{"formula": "intermetallic NiIr", "sg": "R-3m", "xc": "DFT-PBEsol", "mean density of states in a window of roughly ±0.2 eV centred on EF [states/eV per atom]": 1.539, "average vF [10⁵ m/s]": 3.437}
{"formula": "titanium sulfide (TiS2)", "sg": "P6_3/mmc", "xc": "DFT (LDA)", "remark": "doubtful", "mean density of states in a window of roughly ±0.2 eV centred on EF [states/eV per atom]": 0.343}
{"formula": "intermetallic Ag3Cd3Sn2", "sg": "Pmm2", "case": "+1.5% shear deformation between [001] and [100]", "xc": "DFT-PBEsol", "mean density of states in a window of roughly ±0.2 eV centred on EF [states/eV per atom]": 0.320, "E(ε) − E(0) [meV/atom]": 0.206, "stress in shear [GPa]": 0.231}
{"formula": "ordered Si0.5Ge0.25Sn0.25", "sg": "R3m", "case": "+1.5% isotropic strain within the (10-10) plane", "xc": "DFT-PBE", "mean density of states in a window of roughly ±0.2 eV centred on EF [states/eV per atom]": 0.065, "E(ε) − E(0) [meV/atom]": 4.406, "average in-plane stress (tensile positive) [GPa]": 1.899}
{"formula": "MgZn3S4", "sg": "Pm-3m", "case": "at 2.5 GPa", "xc": "PBE+D3(BJ)", "remark": "doubtful", "mean density of states in a window of roughly ±0.2 eV centred on EF [states/eV per atom]": 0.074}
{"formula": "intermetallic Ag3AuCu2Sn2", "sg": "Pm", "case": "-1.5% isotropic strain within the (010) plane", "xc": "DFT-PBEsol", "mean density of states in a window of roughly ±0.2 eV centred on EF [states/eV per atom]": 0.272, "average in-plane stress (tensile positive) [GPa]": -1.284}
{"formula": "intermetallic Ir4PtNi2Al", "sg": "R-3m", "xc": "WC", "mean density of states in a window of roughly ±0.2 eV centred on EF [states/eV per atom]": 1.306}
{"formula": "SnMoSe4", "sg": "P3m1", "case": "on the lattice of SnMoS4", "xc": "vdW-DF-C09", "remark": "doubtful", "mean density of states in a window of roughly ±0.2 eV centred on EF [states/eV per atom]": 0.194}
{"formula": "intermetallic AgNiPdSn", "sg": "Amm2", "xc": "DFT-PBEsol", "mean density of states in a window of roughly ±0.2 eV centred on EF [states/eV per atom]": 0.469}
{"formula": "WCS", "sg": "C2/m", "case": "under 2.5 GPa pressure", "xc": "DFT-PBE", "mean density of states in a window of roughly ±0.2 eV centred on EF [states/eV per atom]": 0.411}
{"formula": "Ta2GaC MAX phase", "sg": "P63/mmc", "case": "-1% uniaxial strain along [0001]", "xc": "DFT-PBEsol", "mean density of states in a window of roughly ±0.2 eV centred on EF [states/eV per atom]": 0.395}
{"formula": "ordered Hf0.25Zr0.75N", "sg": "Cmmm", "case": "+0.8% isotropic strain within the (010) plane", "xc": "DFT-PBEsol", "mean density of states in a window of roughly ±0.2 eV centred on EF [states/eV per atom]": 0.324, "E(ε) − E(0) [meV/atom]": 3.114, "average in-plane stress (tensile positive) [GPa]": 5.112}
{"formula": "C15 CaPd2", "xc": "revTPSS", "mean density of states in a window of roughly ±0.2 eV centred on EF [states/eV per atom]": 0.577}
{"formula": "PtCoGeSi", "sg": "Pm", "case": "-1.5% isotropic strain within the (100) plane", "xc": "DFT-PBEsol", "mean density of states in a window of roughly ±0.2 eV centred on EF [states/eV per atom]": 0.278, "E(ε) − E(0) [meV/atom]": 5.142, "average in-plane stress (tensile positive) [GPa]": -3.832}
{"formula": "HfVCSi", "sg": "R3m", "xc": "DFT-PBEsol", "remark": "doubtful: the average over energy may be far from the value at the Fermi level itself, and can even change the other way", "mean density of states in a window of roughly ±0.2 eV centred on EF [states/eV per atom]": 0.694}
{"formula": "GePbCSn", "sg": "Pmm2", "xc": "DFT-PBE", "mean density of states in a window of roughly ±0.2 eV centred on EF [states/eV per atom]": 0.371, "average vF [10⁵ m/s]": 6.096, "GH [GPa]": 18.63, "Young's modulus E in the Hill approximation [GPa]": 49.98, "polycrystalline Poisson's ratio ν (Hill average)": 0.341, "longitudinal acoustic velocity (polycrystalline average) [km/s]": 3.328}